compound	space group	system	functional	remark	result
Co10Ge3O16	R-3m, rhombohedral	temperature: 600 K	r2SCAN+U	-	median free path (heat carriers) 26 nm; median speed (heat carriers) 3.5 km/s; median lifetime (heat carriers) 6.5 ps
SnSiO3	P2/c	-	r2SCAN meta-GGA	-	mean phonon frequency (Sn) 121 cm-1; mean phonon frequency (Si) 586 cm-1; mean phonon frequency (O) 480 cm-1
YAsP4	P21/m	at 600 K	r2SCAN meta-GGA	-	frequency below which heat is carried in 100 nm grains (50%) 73 cm-1; frequency below which heat is carried in 100 nm grains (90%) 141 cm-1
GaCrTaO6	P4_2nm, tetragonal	-	r2SCAN+U	has imaginary modes; without LO-TO splitting	top optical phonon 846 cm-1